First-principles data

Within r2SCAN, the S-S pair (S on Cu's site) in Cu (Fm-3m) (108-site supercell, 3.58 Å apart, on lattice sites 3.57 Å apart, sharing 4 host neighbours) (remark: this method missed its lab check on indium's pairs in Cu and Ag; the interaction reaches far, so further shells and periodic images may matter) is found to have an E$_{b}$ (positive if bound) of 0.146 eV.